First-principles data

Within HSE06-D3(BJ)//r2SCAN+rVV10, the reaction O-[C8H11O2Si]* + MoO2Cl2 → O-MoOCl2(O[C8H11O2Si])* at a full inhibitor layer of trimethoxy(phenyl)silane (bound by SiPh(OMe)3 + H* → SiC8H11O2* + CH4O; 1.8 per nm²) on a-Al2O3 slab with 7.2 surface OH per nm² (lateral cell area: 1.11 nm²) (remark: not checked against measurements; a higher saddle may lie on the way; an unconfirmed saddle; one patch of a glass that a learned potential made; the slab has a lower form) is found to have a transition-state energy (relative to the separated reactants) of -0.58 eV and an activation barrier (from the adsorbed state) of 0.34 eV.
MoO2Cl2 adsorbed on a full inhibitor layer of butanethiol (bound by BuSH → C4H9S* + ½ H2; 5.7 per nm²) on Ru(0001), with a quarter layer of O in hcp hollows (2×2) (1.76 nm² cell) was studied in transition-state theory on rev-vdW-DF2//r2SCAN+rVV10 (remark: not checked against measurements; with estimated vibrations), where its log10 of the rate constant of molecular desorption in s⁻¹ (250 °C) equals 13.0.
Within transition-state theory on HSE06-D3(BJ)//r2SCAN+rVV10, tricarbonyl(trimethylenemethane)ruthenium adsorbed on a full inhibitor layer of (dimethylamino)dimethyl(3,3,3-trifluoropropyl)silane (bound by SiMe2(C2H4CF3)(NMe2) + H* → SiC5H10F3* + C2H7N; 2.1 per nm²), less one molecule per cell, on a-SiO2 slab with 4.1 surface OH per nm² (lateral cell area: 1.45 nm²) (remark: not checked against measurements; one patch of a glass that a learned potential made; the slab has a lower form; with estimated vibrations) is found to have a Arrhenius activation energy of molecular desorption (250 °C) of 0.63 eV, a log10 of the rate constant of molecular desorption in s⁻¹ (150 °C) of 10.0, a log10 of the rate constant of molecular desorption in s⁻¹ (250 °C) of 11.5 and a log10 of the rate constant of molecular desorption in s⁻¹ (350 °C) of 12.4.
(ethylcyclopentadienyl)(pyrrolyl)ruthenium adsorbed on a full inhibitor layer of acetic acid (bound by AcOH → C2H3O2* + ½ H2; 5.6 per nm²), less one molecule per cell, on TiN(100) (clean surface) (lateral cell area: 1.78 nm²) was studied in r2SCAN+rVV10 (remark: not checked against measurements; its electronic state is in doubt), where its molecular adsorption energy (negative if bound) equals -1.34 eV.
Bis(cyclopentadienyl)ruthenium adsorbed on Mo(110) with a (2×1) overlayer of 0.5 ML O in threefold hollow sites (lateral cell area: 1.12 nm²) was studied in rev-vdW-DF2//r2SCAN+rVV10 (remark: not checked against measurements), where its molecular adsorption energy (negative if bound) equals -0.67 eV.
The reaction MoOF3* + H2 → MoHF3(OH)* on amorphous HfO2 with 6.7 OH/nm², functionalized by O-H* + MoOF4 → O-MoOF3* + HF (1.19 nm² supercell, gas pressure 10 Pa) was studied in transition-state theory on ωB97M-V//r2SCAN+rVV10 (remark: not checked against measurements; one patch of a glass that a learned potential made; the precursor's own reaction is doubtful; the product can fall back, so it assumes a further step that takes 1 s; with estimated vibrations), where its log10 of the net rate per site in s⁻¹, ignoring competing reactions (150 °C) equals -21.3, its log10 of the net rate per site in s⁻¹, ignoring competing reactions (250 °C) equals -16.6, its log10 of the net rate per site in s⁻¹, ignoring competing reactions (350 °C) equals -15.2 and its log10 of the net rate per site in s⁻¹, ignoring competing reactions (450 °C) equals -14.5.
Within transition-state theory on rev-vdW-DF2//r2SCAN+rVV10, tetrakis(tert-butoxo)hafnium adsorbed on a-Si2N2O (NH2: 1.7 nm⁻², OH: 3.4 nm⁻², NH: 3.4 nm⁻²) (1.18 nm² supercell, gas pressure 10 Pa) (remark: not checked against measurements; a lower, reacted state exists; crowded by its periodic images; one patch of a glass that a learned potential made; the slab has a lower form) is found to have a log10 of the equilibrium fractional coverage by the intact molecule, ignoring reactions (250 °C) of -9.5.
Tetrakis(dimethylamido)hafnium adsorbed on a full inhibitor layer of tris(dimethylamino)(methyl)silane (bound by SiMe(NMe2)3 → SiC5H15N2* + C2H6N*; 1.3 per nm²) on pristine W(110) (1.48 nm² supercell, gas pressure 10 Pa) was studied in transition-state theory on r2SCAN+rVV10 (remark: not checked against measurements; the inhibitors move aside, over an unknown barrier; with estimated vibrations), where its log10 of the equilibrium fractional coverage by the intact molecule, ignoring reactions (250 °C) equals -7.1.
The reaction Ru(tmm)(CO)3 → Ru(tmm)(CO)2* + CO* (Ru(tmm)(CO)3 = tricarbonyl(trimethylenemethane)ruthenium) at a full inhibitor layer of butylphosphonic acid (bound by BuPO3H2 → PC4H10O3* + ½ H2; 5.4 per nm²), less one molecule per cell, on pristine Co(0001) (1.47 nm² supercell, gas pressure 10 Pa) was studied in transition-state theory on rev-vdW-DF2//r2SCAN+rVV10 (remark: not checked against measurements; from a constrained structure, not a true saddle; the inhibitors move aside, over an unknown barrier; the top may be a constrained point on the way into the layer; with estimated vibrations), where its log10 of the rate constant of the reaction from the adsorbed state in s⁻¹ (250 °C) equals -31.3.
An inhibitor layer of aniline (bound by aniline → C6H6N* + ½ H2) on bare cubic-phase TaN(100) with a distortion (lateral cell area: 1.54 nm²) was studied in rev-vdW-DF2//r2SCAN+rVV10 (remark: r2SCAN+rVV10 missed its lab check on layers' densities and losses; its electronic state is in doubt), where its reaction energy per added molecule (from 0 to 0.6 per nm²) equals -1.61 eV.
Within transition-state theory on rev-vdW-DF2//r2SCAN+rVV10, the reaction [C4H7O2]* + HfCl4 → Cl* + [C4H7O2]HfCl3* at a full inhibitor layer of butanoic acid (bound by nPrCOOH → C4H7O2* + ½ H2; 6.1 per nm²), less one molecule per cell, on pristine Cu(111) (1.48 nm² supercell, gas pressure 10 Pa) (remark: not checked against measurements; from a constrained structure, not a true saddle; the top may be a constrained point on the way into the layer; with estimated vibrations) is found to have a log10 of the rate constant of the reaction from the adsorbed state in s⁻¹ (250 °C) of 1.0.
Tetrakis(dimethylamido)hafnium adsorbed on a full inhibitor layer of butylphosphonic acid (bound by BuPO3H2 → PC4H10O3* + ½ H2; 4.8 per nm²), less one molecule per cell, on pristine Pt(111) (lateral cell area: 1.67 nm²) was studied in transition-state theory on rev-vdW-DF2//r2SCAN+rVV10 (remark: not checked against measurements; the reference layer relaxed to a lower form; with estimated vibrations), where its Arrhenius activation energy of molecular desorption (250 °C) equals 1.21 eV, its log10 of the rate constant of molecular desorption in s⁻¹ (150 °C) equals 8.6 and its log10 of the rate constant of molecular desorption in s⁻¹ (250 °C) equals 11.3.
The reaction MoCl5 → MoCl4* + Cl* at a full inhibitor layer of aniline (bound by aniline + OH* → C6H6N* + H2O; 3.3 per nm²), less one molecule per cell, on OH-terminated hexagonal La2O3(0001) at a coverage of 10.0 OH nm⁻² (1.20 nm² supercell, gas pressure 10 Pa) was studied in transition-state theory on r2SCAN+rVV10 (remark: not checked against measurements; a product has no bond to the surface, and might desorb; a surface atom is drawn up, over an unknown barrier; from a constrained structure, not a true saddle; other bonds change too; the slab has a lower form; the surface has many forms, and lower ones may exist; with estimated vibrations), where its log10 of the reverse rate constant in s⁻¹ (400 °C) equals 6.8.
A full inhibitor layer of bis(dimethylamino)dimethylsilane (bound by SiMe2(NMe2)2 + H* → SiC4H12N* + C2H7N) on (0001) surface of wurtzite CoO bearing 5.7 bridging OH groups per square nanometre, representing cobalt native oxide (in-plane cell area 1.40 nm², areal density of 2.8 molecules/nm²) was studied in r2SCAN+rVV10 (remark: this method missed its lab check on layers' densities and losses; this form may be reached only by further steps), where its mean reaction energy per molecule equals -1.17 eV.
The reaction O-H* + HfCl4 → O-HfCl3* + HCl at a full inhibitor layer of butylphosphonic acid (bound by BuPO3H2 + OH* → PC4H10O3* + H2O; 1.4 per nm²) on a-WO3 with 4.1 OH/nm² (W native oxide model) (1.46 nm² supercell, gas pressure 10 Pa) was studied in transition-state theory on ωB97M-V//r2SCAN+rVV10 (remark: not checked against measurements; one patch of a glass that a learned potential made; with estimated vibrations), where its log10 of the rate constant of the reaction from the adsorbed state in s⁻¹ (250 °C) equals 5.6.
The reaction N-H* + HfCp(NMe2)3 → N-Hf(C5H5)(NMe2)2* + HNMe2 (HfCp(NMe2)3 = (cyclopentadienyl)tris(dimethylamido)hafnium) on β-Si3N4(0001) with Cl and NH coverages of 6.0 and 6.0 nm⁻² (lateral cell area: 1.50 nm²) was studied in r2SCAN+rVV10 (remark: this method missed its lab check on barriers; a higher saddle may lie on the way; an unconfirmed saddle), where its activation barrier (from the adsorbed state) equals 3.37 eV and its transition-state energy (relative to the separated reactants) equals 2.74 eV.